Computed values

| crystal | space group | case | functional | remark | substitution energy [eV] |
|---|---|---|---|---|---|
| full-Heusler HfNi2Sn | - | Nb_Hf defect, 1 in 8 | PBEsol | - | 1.09 |
| beta-molybdenum digermanide | No. 139 | In_Ge defect, 1 in 18 | PBEsol | - | 1.12 |
| CaRuO4 | No. 141 | La_Ca defect, 1 in 6 | optB88-vdW | doubtful: it includes the strain energy of another functional's geometry | -1.57 |
| M-type gadolinium orthotantalate | No. 15 | Pb_Ta defect, 1 in 4 | SevenNet-l3i5 (machine-learned potential) | - | 8.75 |
| CaLaFeSnO6 | Pc | Cl substituting for O (site 6 of 6), 1 in 24 | HSE06 | not the ground state | 2.97 |
| Sc5IrZn4 | No. 123 | Mg_Sc defect (site 1 of 3), 1 in 20 | MACE-MPA-0 (machine-learned potential) | - | 0.41 |
| SrMg6Al2 | P4/mmm | K substituting for Sr, 1 in 4 | MS0 | - | 1.46 |
| Ga3AlAs2Sb2 | No. 5 | Pb_Ga defect (site 2 of 2), 1 in 12 | vdW-DF3-opt1 | doubtful: it includes the strain energy of another functional's geometry | 1.30 |
| Ag2SnGeBr6 | No. 146 | I_Br defect (site 1 of 2), 1 in 18 | HSE06 | doubtful: it includes the strain energy of another functional's geometry | 0.35 |
| BaSr2AlO4F | No. 140 | Ca_Sr defect, 1 in 8 | PBEsol | - | -0.08 |
| rutile iridium(IV) oxide | - | Zr_Ir defect, 1 in 8 | PBEsol | - | -6.59 |
| MoSi2-type Cr2Al | - | Zn_Al defect, 1 in 9 | MACE-MPA-0 (machine-learned potential) | - | 0.84 |
| HgZn2Te3 | No. 5 | Ga_Hg defect, 1 in 4 | HSE06 | doubtful: it includes the strain energy of another functional's geometry | 0.63 |
| TaNb2AlB8 | No. 191 | C_B defect (site 2 of 2), 1 in 32 | PET-OMAD-S (machine-learned potential) | - | 1.67 |
| γ-CuTi-type TiAg | - | Sn_Ag defect, 1 in 16 | rMS-RPBEl | doubtful: it includes the strain energy of another functional's geometry | -0.38 |
| MgTi4S8 | No. 166 | N_S defect (3-fold site), 1 in 32 | HSE06 | - | 0.59 |